First-principles data

Within BEEF-vdW, the (10-10) surface of UOs2 (P63/mmc) (9.3 Å film) is found to have a N(E) within ~0.2 eV of EF of 2.139 states/eV per atom. Within vdW-DF-cx, the Ag₄CuLa₅(1 0 1) surface (P4/mmm) (14.5 Å film) is found to have a N(E) within ~0.2 eV of EF of 1.096 states/eV per atom. A (100) thin film of As₂O₈SiSr (about 12 Å thick (on the ordered crystal's own axes), with S for the outermost O) was studied in optB88-vdW, where its N(E) within ~0.2 eV of EF equals 0.367 states/eV per atom. the Bi₂Pt(0 0 1) surface (Pnnm) (10.4 Å film) was studied in vdW-DF-cx (remark: doubtful), where its N(E) within ~0.2 eV of EF equals 0.505 states/eV per atom. Within hybrid DFT (HSE06), VPtB (Cmcm) is found to have a N(E) within ~0.2 eV of EF of 0.479 states/eV per atom. Within DFT (r2SCAN), the Al₅CoMn₄(1 1 0) surface (P4/mmm) (5.8 Å film) is found to have a N(E) within ~0.2 eV of EF of 0.521 states/eV per atom, a spin polarization around the Fermi energy of -51.53 % and a maximum site-projected spin moment of 3.840 Bohr magnetons. Within DFT (LDA), AlCr₄ (I4/m) is found to have a N(E) within ~0.2 eV of EF of 0.650 states/eV per atom. Within DFT (PBEsol), a (0001) thin film of Al₃Ti₄ (about 11 Å thick) is found to have a N(E) within ~0.2 eV of EF of 1.017 states/eV per atom.